Computed values

r2SCAN gives molybdenum(VI) oxide (R3c) an elastic stiffness C11 of 69.1 GPa, an elastic stiffness C12 of -11.6 GPa, an elastic stiffness C13 of 21.6 GPa, an elastic stiffness C33 of 153 GPa, an elastic stiffness C44 of 14.9 GPa and an elastic stiffness C14 of 11.5 GPa.
r²SCAN+U and HSE06 predicts that Sr3Co2TaO9 (C2) has an elastic stiffness C44 of 58.3 GPa, an elastic stiffness C55 of 81.8 GPa, an elastic stiffness C66 of 60.6 GPa, an elastic stiffness C15 of 14.5 GPa, an elastic stiffness C25 of 9.1 GPa and an elastic stiffness C35 of 5.7 GPa.
r2SCAN predicts that Zn4OS3 (P-43m) has an elastic stiffness C11 of 121 GPa, an elastic stiffness C12 of 76.5 GPa and an elastic stiffness C44 of 50.7 GPa.